{"formula": "amorphous hydrogenated silicon carbonitride (a-SiCN:H) containing 39 at.% hydrogen (Si36N22C28H54 model)", "case": "reaction Si-N + CH3OH → Si-OCH3 + H-N of one molecule with one Si-N bond, at one 1.75 Å bond picked for a low transition state, with the attacked Si bonded to 1 H and 3 N, and the leaving N to 3 Si at angles of 113° and 122° to the bond, at the transition state", "xc": "r²SCAN+rVV10", "remark": "the glass is a bond-switching model; the highest of 2 saddles", "ν_imag (rest of the glass frozen) [cm^-1]": 1013, "separation between the Si under attack and the departing N [angstrom]": 1.89, "internuclear distance r between the attacked silicon and the oxygen of the attacking molecule [angstrom]": 2.01, "interatomic distance between the reacting molecule's O and the migrating H [angstrom]": 1.26, "d(N_leaving–H_transferred) [angstrom]": 1.25}